Zn2CuAu (Pmmn, orthorhombic) was studied in PET-OMat-S (machine-learned potential), where its lowest optical phonon frequency at Γ (imaginary shown as negative) equals 62.11 cm-1.

Within DFT (r2SCAN), In3AlP3As (P3m1) is found to have a computed band-gap energy of 1.1 eV.

Within rev-vdW-DF2, ZrS2 (R-3m, rhombohedral) is found to have an atomic volume of 23 Å3/atom.

Within PET-OMat-S (machine-learned potential), Hf2Ba3Se7 (I4/mmm, tetragonal) is found to have a lowest optical phonon frequency at Γ (imaginary shown as negative) of 14.90 cm-1.

Within MS2, GaBiSO6 (P312, trigonal) is found to have a conduction-band effective mass of 0.67 m_e.

ZnMgSc6O2 (Fm-3m, cubic) (ε_biax = -0.8% in the (110) plane) was studied in HSEsol, where its atomic volume equals 17 Å3/atom.

Within PET-MAD-S 1.6 (machine-learned potential), Li2MgZrSeS3 (Pm) is found to have a bulk elastic modulus of 52 GPa.

Within hybrid DFT (HSE06), Ti3Si2GeN8 (Cm) (at 10 GPa) is found to have a computed E_g^dir of 2.313 eV and a m_h* (harmonic average over directions) of 0.766 m_e.

Within DFT-LDA, Al3NiMn2 (P4/mmm, tetragonal) is found to have an atomic volume of 12 Å3/atom.

Within B3LYP, Ge4RuP4 (P1) is found to have a computed E_g^dir of 2.567 eV.

FeNi2Te4 (C2/m) (-0.5% biaxial strain in the (100) plane) was studied in DFT (PBEsol), where its net spin moment equals 0.0 μB per atom.

Pt8La2P (Amm2, orthorhombic) ([100] axis strained by +2.4%, remaining dimensions unchanged) was studied in PET-OMAD-S (machine-learned potential), where its strain energy equals 8.184 meV per atom and its σ_uniaxial (tensile > 0) equals 5.811 GPa.

TaSnTiS6 (P3m1, trigonal) was studied in DFT (r2SCAN), where its average DOS within approximately ±0.2 eV of the Fermi level equals 0.304 states/eV per atom.

Within SOGGA11, ZnPdRuBa2 (Imm2, orthorhombic) (using the Ca2RuPdZn cell parameters) is found to have an average DOS within approximately ±0.2 eV of the Fermi level of 0.444 states/eV per atom.

Within DFT (PBEsol), GaCu8 (I4/mmm, tetragonal) is found to have an average DOS within approximately ±0.2 eV of the Fermi level of 0.328 states/eV per atom, a VRH shear modulus G of 52.80 GPa, a Young's modulus (Voigt–Reuss–Hill average) of 142.8 GPa, an elastic tensor component C11 of 257.6 GPa, an elastic tensor component C12 of 84.42 GPa and an elastic tensor component C13 of 142.4 GPa.

Zn2SrRb2S4 (C2/m, monoclinic) was studied in GW (G0W0 from PBE), where its computed E_g^dir equals 3.683 eV.

ZnAuCsSe2 (Cmme, orthorhombic) was studied in DFT (PBEsol) (remark: without LO-TO splitting), where its highest-frequency Γ mode without LO–TO splitting equals 230 cm-1.

GaCuHf (Pnma, orthorhombic) was studied in rSCAN (remark: doubtful: it includes the strain energy of another functional's geometry), where its formation energy per atom equals -0.4 eV atom⁻¹.

cubic Mg2Ge (uniaxially strained by +2% along [001]) was studied in HSE06+BSE, where its median of the energy distribution of optical transitions equals 2.777 eV.

Within DFT (r2SCAN), TiCu2SrS4 (I222, orthorhombic) (P = 3 GPa) is found to have an atomic volume of 20 Å3/atom.

Within DFT (PBEsol), InZnPTe (R3m, rhombohedral) (using the ZnInPSe cell parameters) is found to have an average nearest-neighbor distance ⟨d_NN⟩ of 2.379 Å and an avg. NN distance at the Te site (4 neighbors) of 2.582 Å.

MgSnP2O8 (C2/m) (-1% biaxial strain in the (010) plane) was studied in DFT (r2SCAN), where its conduction-band effective mass equals 0.57 m_e.

Fe3Co4Si (I4/mmm) was studied in PET-OMat-S (machine-learned potential), where its atomic volume equals 11 Å3/atom.

ordered Sn0.5Si0.125Ge0.375 (R3m, rhombohedral) (uniaxially strained by -0.75% along [0001]) was studied in MACE-MPA-0 (machine-learned potential), where its strain energy equals 0.331 meV per atom and its σ_uniaxial (tensile > 0) equals -0.498 GPa.

Within MACE-MPA-0 (machine-learned potential), BiOsCa2O6 (R-3, rhombohedral) is found to have a formation energy per atom of -2.0 eV atom⁻¹.

Zn4HgSeTe4 (Cm, monoclinic) (P = 3 GPa) was studied in hybrid DFT (HSE06), where its computed band-gap energy equals 1.5 eV.

Within DFT-LDA, TiTa2HfO8 (P2/m, monoclinic) is found to have a net spin moment of 0.1 μB per atom.

CuMoSe4 (P-1) was studied in BEEF-vdW, where its average DOS within approximately ±0.4 eV of the Fermi level equals 0.567 states/eV per atom.

Within hybrid DFT (HSE06), InFe2Zr (P4/mmm, tetragonal) (remark: doubtful: it includes the strain energy of another functional's geometry) is found to have a formation energy per atom of 0.2 eV atom⁻¹.

Sn4Si3 (R3m) was studied in DFT-LDA (remark: doubtful: it includes the strain energy of another functional's geometry), where its formation energy per atom equals 0.2 eV atom⁻¹.

BiMnO3 (Pm-3m, cubic) was studied in HISS, where its highest spin moment of any atom equals 3.644 μB. Experimentally, BiMnO3 (monoclinic perovskite, C2) has an ordered moment of 3.2 μB (for Mn, 20 K, neutron powder diffraction).

Within hybrid DFT (HSE06), Ca2Pt2In (C2/c) is found to have a computed band-gap energy of 0.0 eV.